DFT results

r2SCAN+rVV10 gives (La, Nb):Hf$_{0.5}$Zr$_{0.5}$O$_{2}$, antipolar orthorhombic Pbca, La/(all cations) = 12.5%, Nb/(all cations) = 12.5% (0 GPa, Hf$_{12}$Zr$_{12}$La$_{4}$Nb$_{4}$O$_{64}$ quasirandom supercell, single configuration) an effective coordination number of La of 6.8, a mean bond length of La of 2.370 Å, an effective coordination number of Hf of 6.7, a mean bond length of Hf of 2.143 Å, an effective coordination number of Zr of 6.7 and a mean bond length of Zr of 2.154 Å.
r2SCAN+rVV10 predicts that rutile TiO2 with 2 La for Ti and 1 O vacancy in 16 formula units (lowest arrangement found, stress-free, space group P1) (remark: not checked against measurements; the rutile cell is partly reconstructed; the rutile cell can't hold a distortion that may lower it) has an effective coordination number of La of 6, a largest displacement of La from its ideal site of 0.33 Å and a largest displacement of O from its ideal site of 0.67 Å.
r2SCAN+rVV10 gives antipolar orthorhombic (Pbca) ZrO2 with La on 12.5% of the cation sites and F on 6.25% of the anion sites (stress-free, one quasi-random Zr28La4O60F4 cell) an effective coordination number of La of 7.0, a mean bond length of La of 2.395 Å, an effective coordination number of Zr of 6.7, a mean bond length of Zr of 2.152 Å, an effective coordination number of O of 3.3 and a mean bond length of O of 2.161 Å.
r2SCAN+rVV10 predicts that (La, Ta) co-doped rutile TiO$_{2}$ with 1 La and 1 Ta on Ti sites in 8 formula units (most stable arrangement identified, P1 cell fully relaxed at 0 GPa) (remark: not checked against measurements; the rutile cell is partly reconstructed) has an effective coordination number of La of 6, a largest displacement of La from its ideal site of 0.27 Å, a mean bond length of Ta of 1.981 Å, a shortest bond of Ta of 1.931 Å, an effective coordination number of Ta of 5.9 and a largest displacement of Ta from its ideal site of 0.12 Å.